Ba2InNbO6 [Fm-3m]
functional: DFT (r2SCAN)
shear modulus: 87.3 GPa
Young's modulus: 221 GPa
Poisson ratio: 0.26
density: 6.70 g/cm³
hydrostatic bulk modulus: 157 GPa
universal anisotropy index: 0.00

Ga2VTi [P4/mmm]
functional: DFT (r2SCAN)
shear modulus: 77.4 GPa
Young's modulus: 192 GPa
Poisson ratio: 0.24
density: 6.67 g/cm³
hydrostatic bulk modulus: 122 GPa
universal anisotropy index: 1.3